aminated monoclinic HfO2(001) slab with 3.8 NH2 and 3.8 OH per nm², both in bridge sites, C atom (in C4F5; bonded to 2 C, and to O of the surface) of reacted hexafluorobutadiene (split into C4F5 (on O) and F (on Hf)), coverage 0.95 per nm²
functional: PBEsol ΔSCF on r²SCAN+rVV10 geometries
remark: its lab check passed, but had no case like this; the surface is metastable, as it has a lower form; other products may be lower
core-level C 1s binding energy (from the vacuum level of the adsorbate-free surface, calibrated to one measured line): 291.04 eV

β-Si3N4(0001) termination carrying 6.0 NH2 + 6.0 NH per nm², C atom (in a molecule with no bond to the surface; bonded to 3 H and C; one of 3 alike) of intact adsorbed (3-aminopropyl)triethoxysilane, coverage 0.67 per nm²
functional: r²SCAN+rVV10
bond length C-H: 1.09 Å
bond length C-C: 1.51 Å
height above the adsorbate-free surface's top heavy atom: 2.8 Å

aqueous oxidation of the Si-As bond of SiH2(OH)-AsH2 (a cluster model of arsenic-doped silicon) by ClO⁻, 3 further explicit waters, etchant at 1 mol/L, one-step oxidation
functional: LC-ωPBE-D3(BJ)/SMD//B3LYP-D4
remark: this method missed its lab check; the change with temperature is unreliable; only the oxidant's O transfer was searched, and its Cl transfer may be much faster
log10 of the Eyring rate per bond in s⁻¹ (80 °C, 1 mol/L of etchant): 5.3

bixbyite In2O3 (Ia-3), Sn on In's site next to Zn on In's site, in its lowest form at each charge
functional: DD-r²SCAN
remark: not checked against measurements
relaxation volume (charge 0): -6.0 Å³
slope of the formation energy with tensile biaxial strain in the (001) plane (charge 0, minimum over orientations): 67 meV/%
slope of the formation energy with tensile biaxial strain in the (001) plane (charge 0, maximum over orientations): 72 meV/%
slope of the formation energy with tensile strain under uniaxial stress along [110] (charge 0, minimum over orientations): 8 meV/%
slope of the formation energy with tensile strain under uniaxial stress along [110] (charge 0, maximum over orientations): 42 meV/%

bare Pt(111), ordered monolayer of the amine C18H39N (R-NH2 → RNH2*, R = octadecyl), 3.75 molecules per nm², 1 per cell
functional: BEEF-vdW on rev-vdW-DF2 geometries
remark: this kind of calculation missed its lab check; such changes were mostly too negative
change in work function on coating: -3.09 eV

Sn (I41/amd), white-tin-type structure, in shear on (010) along [100], other stresses relaxed
functional: DFT (r2SCAN)
strain energy (at 15.8% shear strain): 54.5 meV/atom
strain energy (at 16.2% shear strain): 57.4 meV/atom
strain energy (at 16.6% shear strain): 59.6 meV/atom
strain energy (at 17.5% shear strain): 64.0 meV/atom

(10-14) surface of MnCl2, reaction Mn* + 2 Cl* + 2 THF(g) → Mn vacancy + MnCl2(THF)2(g) at a top Mn atom (originally bonded to 5 Cl), 1.58 nm² cell
functional: r²SCAN+rVV10
remark: not checked against measurements
overall reaction energy per atom removed: 0.86 eV

Pd solute at the fcc Cu Σ5 (001) twist grain boundary, most stable site, one solute atom per 0.64 nm²
functional: DFT (r2SCAN)
shortest Pd-Cu distance from the solute: 2.64 Å
Bader charge of the Pd solute: -0.36 e
Voronoi volume of the Pd solute: 13.5 Å³

a single Ta adatom on monolayer h-BN under 1.5% of biaxial tension
functional: DFT (PBEsol)
remark: the same calculation in r2SCAN+rVV10 missed its lab check on metal adatoms; functionals disagree on its spin
adsorption energy from the free atom (negative if bound): -1.260 eV

Si(100)-(2×1):H, one H per surface dimer atom, reaction Si-H* + Sb(NMe2)3 → Si-Sb(NMe2)2* + HNMe2 (ligand exchange on a hydrogen-ended surface), 1.18 nm² cell
functional: ωB97M-V//r²SCAN+rVV10
remark: not checked against measurements
adsorption energy before reaction (negative if bound): -0.79 eV
reaction energy (from the separated reactants to the separated products): -0.76 eV
reaction energy (from the separated reactants to the adsorbed products, before desorption): -0.51 eV

dissociation of adsorbed N2 into 2 N adatoms on Rh(211) with NH preadsorbed at 9.4 nm⁻², 1.07 nm² cell
functional: RPBE//rev-vdW-DF2
remark: the barrier may be too high, as the path starts above the reactants' lowest state; the layer rearranges into a higher form than its reference, and a lower one may exist
energy of the transition state relative to the gas-phase reactant: 3.47 eV
energy of the transition state less that on the clean surface, both relative to the gas: 2.24 eV

tetragonal strontium titanate, H at an interstitial site (H(i)), charge +1, C1 but nearly C2v symmetry, local vibrational mode: the highest of 2, mainly a stretch of O-H
functional: DFT (r2SCAN)
remark: the perfect host has unstable modes in r2SCAN
anharmonic fundamental wavenumber (along this mode alone): 3417 cm-1
anharmonic first-overtone wavenumber: 6629 cm-1
anharmonic fundamental wavenumber (with D in place of H): 2525 cm-1
anharmonic H/D wavenumber ratio: 1.353
anharmonic change of the wavenumber (from the harmonic one): -5.4 %

bare (101) surface of anatase TiO2, ordered monolayer of the phosphonic acid C11H23O3P (R-PO(OH)2 → RPO3H* + H*, R = undec-10-enyl, H* on a surface anion), 5.17 molecules per nm², 2 per cell
functional: rev-vdW-DF2
remark: protons moved, so the layer isn't quite the equation's product
number of gauche bonds in the tails: 0 per cell
mean number of bonds to the surface: 1 per molecule
mean bond length from the molecule's O to the surface's Ti: 2.07 Å

attack of OH⁻, accompanied by N(CH3)4⁺, that cleaves the Si–Ge bond of Si(OH)3-GeH3 (a molecular model of SiGe) in water, 3 further explicit waters, etchant at 1 mol/L, its parts already together, associative path
functional: PBE0-D3(BJ)/SMD//B3LYP-D4
remark: this method missed its lab check; the change with temperature is unreliable; ωB97M-V's barriers for Ge and SiGe are far above those from measured etch rates
log10 of the Eyring rate per bond in s⁻¹ (80 °C, 1 mol/L of preassociated etchant): 3.3

ordered Hf0.5Zr0.5O2 (Pc, #7), vacancy–Sc defect pair (V(O)–Sc(Hf)), an ordered alloy, in its lowest form at each charge
functional: hybrid DFT (HSE06)
remark: not checked against measurements
relaxation volume (charge +1, Fermi level at the valence band top): 0.4 Å³
relaxation volume (charge +1, Fermi level at the conduction band bottom): 2.2 Å³
slope of the formation energy with tensile biaxial strain in the (001) plane (charge +1, Fermi level at the valence band top): 40 meV/%
slope of the formation energy with tensile strain under uniaxial stress along [100] (charge +1, Fermi level at the valence band top): 9 meV/%

clean m-ZrO2(-111), ligand transfer O* + PCl3 → O-PCl2* + Cl*, which hands Cl to a top Zr atom (originally bonded to 6 O), 1.33 nm² cell
functional: RPBE//r²SCAN+rVV10
remark: not checked against measurements
adsorption energy before reaction (negative if bound): 0.35 eV